First-principles data

| crystal | system | functional | remark | ¹¹⁵In nuclear quadrupole coupling constant [MHz] | ηQ | Voronoi spin population of the atom [electrons] | spin-up minus spin-down s occupation in the atom's PAW sphere [electrons] | Nd↑ − Nd↓ in the atom's PAW sphere [electrons] |
|---|---|---|---|---|---|---|---|---|
| cubic In2O3 | N-on-O substitution neighboring a Ti-on-In substitution, charge +1, spin 1/2, on the In site with 6 O at a mean 2.19 Å, about C1 symmetry, nucleus: In with 6 O at 2.11 to 2.27 Å, 4.18 Å from the atom with the most spin | HSE | this charge is never the stable one | 139 | 0.87 | 0.000 | -0.001 | 0.001 |